DFT results

When CdZn3O4 (R3m) (at 3 GPa) is calculated with PBEsol, the V/N is 12.5 Å^3/atom.
When Zr<sub>2</sub>TiRh (P4/mmm, No. 123) is calculated with SOGGA, the V/N is 18.1 Å^3/atom.
We ran rSCAN on HfIrAuIn (F-43m, No. 216) and found that its average DOS within approximately ±0.2 eV of the Fermi level is 0.516 states/eV per atom and its ⟨v<sub>F</sub>⟩ is 5.706 10⁵ m/s.
We ran PET-OMat-S (machine-learned potential) on Pt5AlGa (P4/mmm) and found that its formation enthalpy is -0.55 eV per atom.